Computed values

* amorphous SiO$_{2}$ surface with 2.1 trimethylsiloxy and 2.1 OH groups per nm², band of the antisymmetric deformation of CH3 bonded to Si (18 modes per cell), computational cell 1.5 nm² in area: r2SCAN+rVV10 (remark: such values missed their lab check in r2SCAN+rVV10; one small patch, and a learned potential made the glass) harmonic wavenumber of the band's lowest mode 1424 cm-1, harmonic wavenumber of the band's highest mode 1462 cm-1
* am-InGaZnO$_{4}$, H atom (of a hydroxyl; nearest O at 0.979 and 1.81 Å; its O has Zn at 1.95 Å (which has 4 O), In at 2.11 Å (6 O), In at 2.41 Å (6 O)) at interstitial H (charge +1; as a hydroxyl; nearest metals Zn at 2.3 Å, Zn at 2.5 Å, In at 2.5 Å, In at 2.6 Å and In at 2.8 Å): HSE06 on r2SCAN geometries (remark: such values missed their lab check, which had only other elements; a learned potential made the glass) quadrupole coupling C_Q of ²H 0.249 MHz, field-gradient asymmetry η 0.02